{"compound": "Ba2MnHfO6", "space_group": "Fm-3m", "method": "r²SCAN+U", "2p-projected electron count per O site in the occupied bands": 5.1, "occupied O 2p band centre relative to the VBM [eV]": -1.94}
{"compound": "Sr3SnSe4", "space_group": "Pmm2", "method": "r²SCAN+rVV10", "energy offset between the first and second valence bands [eV]": 1.79}
{"compound": "CaMnC", "space_group": "P4/nmm", "method": "r²SCAN+rVV10", "optical absorption per unit volume of a small spherical particle in water between 400 and 700 nm [μm²/μm³]": 27, "optical absorption per unit volume of a small spherical particle in water between 700 and 1350 nm [μm²/μm³]": 8.4}
{"compound": "Zr3Pd2Al4", "space_group": "C2/m", "method": "r²SCAN", "average Bader charge of Zr [e]": 1.29, "average Bader charge of Pd [e]": -2.48, "average Bader charge of Al [e]": 0.27}
{"compound": "BaAuNpO6", "space_group": "C2", "method": "r²SCAN", "dNN(Np–O) [Å]": 1.88, "dNN(Au–O) [Å]": 1.98, "dNN(Ba–O) [Å]": 2.64}
{"compound": "CaEu(OH)2I2", "space_group": "Cm", "method": "r²SCAN", "dNN(O–H) [Å]": 0.97, "dNN(Ca–O) [Å]": 2.30, "dNN(Eu–O) [Å]": 2.44, "dNN(H–I) [Å]": 2.97}
{"compound": "ZrMn5P3", "space_group": "P21/m", "method": "r²SCAN", "magnetic moment per atom [Bohr magnetons per atom]": 0.08}
{"compound": "ZrNiPt", "space_group": "Cmcm", "method": "r²SCAN", "R at λ = 450 nm [%]": 53, "R at λ = 550 nm [%]": 59, "R at λ = 633 nm [%]": 60, "R at λ = 650 nm [%]": 60}